Simulation summary

formula, space group, system, functional, remark, result
LuNiZnIn, F-43m, -, DFT-PBEsol, -, electronic density of states near the Fermi level (within about 0.2 eV) 0.466 states/eV per atom; avg. Fermi velocity vF 5.139 10⁵ m/s; VRH shear modulus G 40.65 GPa; VRH-averaged elastic modulus E 107.8 GPa; elastic tensor component C11 134.0 GPa; elastic tensor component C12 88.07 GPa
B2 PdCu, No. 221, "(110) surface, 6.4 Å film", DFT-PBE, doubtful, electronic density of states near the Fermi level (within about 0.2 eV) 0.825 states/eV per atom
tetragonal rutile vanadium(IV) oxide, -, -, DFT (LDA), -, electronic density of states near the Fermi level (within about 0.2 eV) 0.559 states/eV per atom; spin polarization around the Fermi energy 78.58 %; maximum site-projected spin moment 0.973 μB
CoPdSi2, No. 4, "(100) surface, 4.6 Å film", DFT-r2SCAN, -, electronic density of states near the Fermi level (within about 0.2 eV) 0.490 states/eV per atom
cobalt metal (Co), -, "(001) slab, about 10 Å thick", DFT (LDA), -, electronic density of states near the Fermi level (within about 0.2 eV) 1.168 states/eV per atom; spin polarization around the Fermi energy -75.35 %; maximum site-projected spin moment 1.848 μB
TiNbMo2, Imm2, "(010) surface, 6.6 Å film", r²SCAN+rVV10, -, electronic density of states near the Fermi level (within about 0.2 eV) 1.224 states/eV per atom
iron monoboride (FeB), No. 62, "(001) surface, 7.9 Å film", DFT (LDA), -, electronic density of states near the Fermi level (within about 0.2 eV) 0.661 states/eV per atom; spin polarization around the Fermi energy -38.06 %; maximum site-projected spin moment 2.048 μB
VSiC2, No. 156, "(11-20) surface, 6.2 Å film", DFT-PBEsol, -, electronic density of states near the Fermi level (within about 0.2 eV) 0.467 states/eV per atom
SrRuO3, Pnma, "(100) surface, 5.5 Å film", DFT-PBE, -, electronic density of states near the Fermi level (within about 0.2 eV) 0.883 states/eV per atom
Nb2V2CN3, No. 44, "(100) surface, 7.2 Å film", DFT-r2SCAN, -, electronic density of states near the Fermi level (within about 0.2 eV) 0.619 states/eV per atom
Hf4CN, No. 65, "(100) surface, 11.4 Å film", DFT-PBE, -, electronic density of states near the Fermi level (within about 0.2 eV) 0.677 states/eV per atom
GaVC2, No. 156, "(11-20) surface, 5.1 Å film", DFT-PBEsol, -, electronic density of states near the Fermi level (within about 0.2 eV) 0.343 states/eV per atom
MnP-type NiSi, Pnma, "(001) surface, 11.2 Å film", DFT (LDA), -, electronic density of states near the Fermi level (within about 0.2 eV) 0.393 states/eV per atom
RuOCl2, No. 71, "two-dimensional crystal, 2 layers", PBE+D3(BJ), -, electronic density of states near the Fermi level (within about 0.2 eV) 0.252 states/eV per atom
HfTa2C3, No. 164, -, DFT-PBE, -, electronic density of states near the Fermi level (within about 0.2 eV) 0.265 states/eV per atom
YIn3, -, "(111) slab, about 10 Å thick, with Tl for the outermost In", WC, doubtful, electronic density of states near the Fermi level (within about 0.2 eV) 0.540 states/eV per atom
4H-copper, -, "(0001) surface, 14.5 Å film", LDA (VWN), -, electronic density of states near the Fermi level (within about 0.2 eV) 0.329 states/eV per atom
ordered In0.5Ga0.5Te, No. 166, "(11-20) surface, 6.4 Å film", DFT-PBE, -, electronic density of states near the Fermi level (within about 0.2 eV) 0.304 states/eV per atom
Fe3Co2, -, "(0001) slab, about 8 Å thick ({111} on the underlying cubic axes), with Ni for the outermost Co", DFT-PBE, -, electronic density of states near the Fermi level (within about 0.2 eV) 0.878 states/eV per atom; spin polarization around the Fermi energy -64.18 %; maximum site-projected spin moment 2.773 μB
6R-tantalum disulphide, -, "two-dimensional crystal, 3 layers", optB88-vdW, -, electronic density of states near the Fermi level (within about 0.2 eV) 0.546 states/eV per atom
Ta2NbAl9, C2/m, "(100) surface, 12.7 Å film", WC, -, electronic density of states near the Fermi level (within about 0.2 eV) 0.565 states/eV per atom
PdNi2, No. 164, "(11-20) surface, 6.5 Å film", DFT-PBEsol, -, electronic density of states near the Fermi level (within about 0.2 eV) 1.766 states/eV per atom; spin polarization around the Fermi energy -74.78 %; maximum site-projected spin moment 0.864 μB
TiNbCN, No. 160, "(11-20) surface, 7.7 Å film", DFT-PBE, -, electronic density of states near the Fermi level (within about 0.2 eV) 0.462 states/eV per atom
ordered Ta0.5Nb0.5C, No. 187, "(11-20) surface, 7.4 Å film", DFT-PBE, -, electronic density of states near the Fermi level (within about 0.2 eV) 0.525 states/eV per atom
TiTaCo2Si2, No. 31, "(100) surface, 3.6 Å film", DFT-PBEsol, -, electronic density of states near the Fermi level (within about 0.2 eV) 0.945 states/eV per atom
TiNbO4, Cmmm, "(100) surface, 9.9 Å film", DFT-PBEsol, -, electronic density of states near the Fermi level (within about 0.2 eV) 0.435 states/eV per atom
Hf3C2N, I4/mmm, -, WC, -, electronic density of states near the Fermi level (within about 0.2 eV) 0.193 states/eV per atom
WAlN2, No. 156, -, DFT-PBE, -, electronic density of states near the Fermi level (within about 0.2 eV) 0.684 states/eV per atom; avg. Fermi velocity vF 2.377 10⁵ m/s
TiNbGa2, No. 47, "(110) surface, 9.1 Å film", DFT (LDA), -, electronic density of states near the Fermi level (within about 0.2 eV) 0.839 states/eV per atom
Cu2HgZn, Pmmm, "(110) surface, 4.3 Å film", DFT-PBEsol, -, electronic density of states near the Fermi level (within about 0.2 eV) 0.433 states/eV per atom
B31 manganese monophosphide, -, "(100) surface, 7.8 Å film", DFT-PBE, -, electronic density of states near the Fermi level (within about 0.2 eV) 0.690 states/eV per atom; spin polarization around the Fermi energy -12.83 %; maximum site-projected spin moment 2.405 μB
hcp elemental lead, -, "(0001) surface, 17.5 Å film", DFT-PBE, -, electronic density of states near the Fermi level (within about 0.2 eV) 0.528 states/eV per atom